When InGa4PAs4 in R3m (+0.75% biaxial strain in the (0001) plane) is calculated with r²SCAN+D4, the V/N is 23.3 Å³/atom. We ran TM on ScHf4Ti in Amm2 (-1.2% biaxial strain in the (100) plane) and found that its V/N is 20.9 Å³/atom.